Ga2SiS (space group I-42d) (-1% axial strain in the [100] direction) was studied in r2SCAN, where its length of lattice vector c equals 11.27 Å, its ρ_calc equals 3.863 g/cc, its mean nearest-neighbour (NN) spacing equals 2.389 Å, its d_min(S–first shell) equals 2.438 Å, its maximum first-shell S–neighbour separation r_max equals 2.444 Å and its strain averaged over the two transverse directions equals 0.337 %. hcp Cd (-0.75% axial strain in the [11-20] direction) was studied in r2SCAN (remark: doubtful: two programs disagree under PBEsol), where its length of lattice vector c equals 5.733 Å, its maximum first-shell Cd–neighbour separation r_max equals 3.352 Å and its strain averaged over the two transverse directions equals 0.386 %. Experiment gives unstrained Cd (hcp, P63/mmc) a = 2.98, c = 5.62 Å (298 K). Within r2SCAN, BiInS3 (space group P21/m) (+0.8% biaxial strain in the (010) plane) (remark: doubtful: two programs disagree under PBEsol) is found to have a length of lattice vector c of 10.11 Å. Within r2SCAN, Sn6STe5 (space group P-3m1) (-4.5% isotropic strain within the (10-10) plane) is found to have a length of lattice vector c of 20.74 Å, a ρ_calc of 6.502 g/cc, a mean nearest-neighbour (NN) spacing of 3.042 Å, a d_min(Te–first shell) of 3.096 Å, a maximum first-shell Te–neighbour separation r_max of 3.204 Å and a lattice strain Δd/d0 of the (10-10) planes of 4.433 %. Within r2SCAN, ε-Ni3N (-1.2% isotropic strain within the (10-10) plane) is found to have a length of lattice vector c of 4.189 Å, a ρ_calc of 8.310 g/cc, a mean nearest-neighbour (NN) spacing of 1.854 Å, a d_min(Ni–first shell) of 1.851 Å, a maximum first-shell Ni–neighbour separation r_max of 1.866 Å and a lattice strain Δd/d0 of the (10-10) planes of 1.347 %. Measurements on unstrained Ni3N (P6322) find a = 4.63, c = 4.31 Å. Measurements on unstrained Ni3N (hexagonal, P6322) find a density of 7.66 g/cm³. Within HSE06, CaHgO2 (space group R-3m) (+4.5% axial strain in the [11-20] direction) is found to have a length of lattice vector c of 18.66 Å, a ρ_calc of 6.261 g/cc, a mean nearest-neighbour (NN) spacing of 2.074 Å, a d_min(Ca–first shell) of 2.370 Å, a maximum first-shell Ca–neighbour separation r_max of 2.418 Å and a strain averaged over the two transverse directions of -0.937 %. Within HSE06, MnPtF6 (space group R-3) (+1% axial strain in the [11-20] direction) is found to have a length of lattice vector c of 13.94 Å, a ρ_calc of 5.253 g/cc, a mean nearest-neighbour (NN) spacing of 1.955 Å, a d_min(Pt–first shell) of 1.934 Å and a maximum first-shell Pt–neighbour separation r_max of 1.934 Å. Experimentally, unstrained MnPtF6 (LiSbF6 type, R-3) has a = 5.09, c = 14.23 Å (powder) and a density of 5.64 g/cm³ (powder). SrNi2Si2N (space group I4/mmm) (+3% axial strain in the [100] direction) was studied in r2SCAN, where its length of lattice vector c equals 11.73 Å, its ρ_calc equals 5.203 g/cc, its mean nearest-neighbour (NN) spacing equals 2.073 Å, its d_min(N–first shell) equals 1.726 Å, its maximum first-shell N–neighbour separation r_max equals 1.726 Å and its strain averaged over the two transverse directions equals -0.821 %. Li2O (space group P42/mnm) (-0.75% axial strain in the [100] direction) was studied in PBEsol, where its length of lattice vector c equals 3.061 Å, its ρ_calc equals 1.766 g/cc, its mean nearest-neighbour (NN) spacing equals 1.889 Å, its d_min(O–first shell) equals 1.889 Å, its maximum first-shell O–neighbour separation r_max equals 1.909 Å and its strain averaged over the two transverse directions equals 0.348 %. Measurements on unstrained Li2O (fluorite, Fm-3m) find a density of 2.01 g/cm³ (X-ray). Within HSE06, ordered BeS0.2Te0.8 (space group R3m) (+1% isotropic strain within the (10-10) plane) is found to have a length of lattice vector c of 47.91 Å, a ρ_calc of 4.648 g/cc, a mean nearest-neighbour (NN) spacing of 2.333 Å, a d_min(Te–first shell) of 2.402 Å, a maximum first-shell Te–neighbour separation r_max of 2.457 Å and a lattice strain Δd/d0 of the (10-10) planes of -0.507 %. ScZrRuCo (space group P4mm) (+2.4% biaxial strain in the (100) plane) was studied in r2SCAN, where its length of lattice vector c equals 6.460 Å, its ρ_calc equals 7.338 g/cc, its mean nearest-neighbour (NN) spacing equals 2.776 Å, its d_min(Co–first shell) equals 2.751 Å, its maximum first-shell Co–neighbour separation r_max equals 3.317 Å and its lattice strain Δd/d0 of the (100) planes equals -1.318 %. MgIr2Ga (space group P4/mmm) (+0.75% isotropic strain within the (100) plane) was studied in r2SCAN, where its length of lattice vector c equals 3.082 Å, its ρ_calc equals 14.01 g/cc, its mean nearest-neighbour (NN) spacing equals 2.630 Å, its d_min(Mg–first shell) equals 2.630 Å, its maximum first-shell Mg–neighbour separation r_max equals 2.653 Å and its lattice strain Δd/d0 of the (100) planes equals -0.558 %.